First-principles data

Within LAK, SrLaAgSn (F-43m, #216) is found to have a near-Fermi-level density of states (DOS, window half-width ≈ 0.2 eV) of 0.498 states/eV per atom and an avg. Fermi velocity vF of 3.432 10⁵ m/s.
WHf2S5Te (P3m1, #156) was studied in rVV10, where its formation energy from the elements equals -1.05 eV/atom.
SO3 (P21/c) (+1.5% shear strain between [001] and [010]) was studied in rVV10, where its computed direct gap Eg,dir equals 4.833 eV.
Within r²SCAN, rhombohedral BiAlO3 is found to have an ε(0) of 47.4. Measurements on it find a static permittivity of 94.2 (rhombohedral, ceramic, 298 K).
Within r²SCAN, AuAg (I41/amd, #141) is found to have a formation energy from the elements of -0.08 eV/atom. As measured, Ag0.5Au0.5 (alloy, Fm-3m) has a formation enthalpy of -0.95 kcal/mol, or -0.0412 eV/atom (solid solution).
Zr2Mo3N5 (P-6m2) was studied in GGA-PBEsol (remark: without LO-TO splitting), where its top zone-centre optical mode equals 593 cm-1.
antiperovskite Sc3InN (Pm-3m) was studied in GGA-PBEsol, where its formation energy from the elements equals -1.23 eV/atom.
Ni2Al3 (I4/mmm, #139) was studied in TPSS, where its near-Fermi-level density of states (DOS, window half-width ≈ 0.4 eV) equals 0.271 states/eV per atom.
AlScZr2 (Pmm2, #25) was studied in HSE, where its near-Fermi-level density of states (DOS, window half-width ≈ 0.2 eV) equals 1.079 states/eV per atom and its avg. Fermi velocity vF equals 2.474 10⁵ m/s.
Within GGA-PBEsol, AlBAs2 (R3m) (at 5 GPa) is found to have a computed electronic band gap of 0.21 eV.
Within DFT-LDA, Al2BP2As (P3m1, #156) is found to have a CBM effective mass of 0.34 m0.
V2Pd (Fmmm, #69) was studied in vdW-DF2, where its near-Fermi-level density of states (DOS, window half-width ≈ 0.2 eV) equals 1.002 states/eV per atom, its avg. Fermi velocity vF equals 3.194 10⁵ m/s, its free-carrier plasma energy averaged over all directions equals 5.148 eV and its direction-averaged ρλ equals 7.488 10⁻¹⁶ Ω m².